Simulation summary

DFT-LDA predicts that the 8-formula-unit BaTiO₃ perovskite supercell with 4 Bi substituted for Ba and 4 Sc for Ti (single SQS, unstressed, space group Cc (No. 9), a ≤ b ≤ c (pseudocubic), single-domain, T = 0 K, strain held fixed) (remark: the same calculation in r2SCAN+rVV10 missed its lab check; the cell is polar, so this may be a frozen ferroelectric's response) has a lowest principal static permittivity of 20.9, a middle principal static permittivity of 48.9 and a highest principal static permittivity of 57.8.
GGA-PBEsol predicts that a perovskite BaTiO₃ supercell of 8 formula units with 1 Ti replaced by In and another 1 by Ta (most stable configuration found, fully relaxed cell, monoclinic Cm, pseudocubic a ≤ b ≤ c, monodomain, constant strain, T = 0 K) (remark: the same calculation in r2SCAN+rVV10 missed its lab check; the cell is polar, so this may be a frozen ferroelectric's response) has a lowest principal static permittivity of 27.4, a middle principal static permittivity of 62.1 and a highest principal static permittivity of 71.0.
DFT-LDA predicts that a perovskite SrHfO₃ supercell of 8 formula units with 1 Hf replaced by Mg and another 1 by W (most stable ordering found, relaxed to zero stress, space group P1̄, pc axes ordered a ≤ b ≤ c, single domain at 0 K, clamped lattice) (remark: the same calculation in r2SCAN+rVV10 missed its lab check) has a lowest principal static permittivity of 27.6, a middle principal static permittivity of 32.3 and a highest principal static permittivity of 39.7.
DFT-LDA gives V-doped rutile TiO₂ (4 V on Ti sites and 1 Ti vacancy per 12 formula units) (minimum-energy configuration among those tried, relaxed to σ = 0, SG P1, ideal rutile axes a ≤ b, one domain, 0 K, constant strain) (remark: the same calculation in r2SCAN+rVV10 missed its lab check; the cell is polar, so this may be a frozen ferroelectric's response; undoped rutile TiO2 comes out much too soft) a lowest principal static permittivity of 83.8, a middle principal static permittivity of 88.6 and a highest principal static permittivity of 136.
r²SCAN+rVV10 with PBEsol's Born charges and ε∞ gives perovskite CaTiO3 with 1 Pb for Ca in 8 formula units (stress-free, space group Pm, pseudocubic axes a ≤ b ≤ c, single domain at 0 K and fixed strain) (remark: this method missed its lab check; the perovskite cell's tilts and polarity may come from its cation order; the cell is polar, so this may be a frozen ferroelectric's response; r2SCAN+rVV10 overestimates undoped CaTiO3's permittivity) a lowest principal static permittivity of 153, a middle principal static permittivity of 292 and a highest principal static permittivity of 355.
DFT-LDA predicts that rutile-structured TiO₂ with Ti-site co-substitution of 1 La and 1 Sb per 16-f.u. supercell (minimum-energy configuration among those tried, relaxed to σ = 0, SG P1, ideal rutile axes a ≤ b, one domain, 0 K, constant strain) (remark: the same calculation in r2SCAN+rVV10 missed its lab check; the rutile cell is partly reconstructed; the rutile cell can't hold a distortion that may lower it; a very soft mode makes the permittivity uncertain along one axis; functionals disagree over twofold along one direction; the cell is polar, so this may be a frozen ferroelectric's response; undoped rutile TiO2 comes out much too soft) has a lowest principal static permittivity of 76.6, a middle principal static permittivity of 135 and a highest principal static permittivity of 421.
r²SCAN+rVV10 with PBEsol's Born charges and ε∞ predicts that rutile TiO2 with 1 Ga for Ti and 1 V for Ti in 16 formula units (lowest arrangement found, stress-free, space group Cm, the ideal rutile cell's axes a ≤ b, single domain at 0 K and fixed strain) (remark: this method missed its lab check; the cell is polar, so this may be a frozen ferroelectric's response; undoped rutile TiO2 comes out much too soft) has a lowest principal static permittivity of 132, a middle principal static permittivity of 191 and a highest principal static permittivity of 193.
GGA-PBEsol gives a perovskite BaZrO₃ supercell of 8 formula units with 1 Ba replaced by Bi and another 1 by Na (lowest-energy configuration found, zero stress, space group Pm, pseudocubic axes a ≤ b ≤ c, single-domain response at 0 K and constant strain) (remark: the same calculation in r2SCAN+rVV10 missed its lab check; a very soft mode makes the permittivity uncertain along one axis; the cell is polar, so this may be a frozen ferroelectric's response; its force constants are noisier than usual) a lowest principal static permittivity of 46.8, a middle principal static permittivity of 49.1 and a highest principal static permittivity of 59.5.